Simulation summary

Mg8 Sr1 Zn4 [I4/mmm, No. 139], neutral V_Sr, 52-atom cell / vdW-DF-cx / density of electronic states g(E) within roughly 0.4 eV on either side of the Fermi level 0.402 states/eV per atom
CoNi2Pt2Pd [I-4m2] / DFT-PBEsol / density of electronic states g(E) within roughly 0.4 eV on either side of the Fermi level 1.415 states/eV per atom / spin polarization around the Fermi energy -33.93 % / largest single-site spin moment (m_max) 1.853 μB
Al8 Ca1 Ni4 [C2/m, No. 12], neutral H_i, 26-atom cell / DFT-r2SCAN / density of electronic states g(E) within roughly 0.4 eV on either side of the Fermi level 0.296 states/eV per atom
Ti1 V7 [R-3m, No. 166], neutral v_V (next to 1 Ti and 7 V), 32-atom cell / DFT-PBEsol / density of electronic states g(E) within roughly 0.4 eV on either side of the Fermi level 1.530 states/eV per atom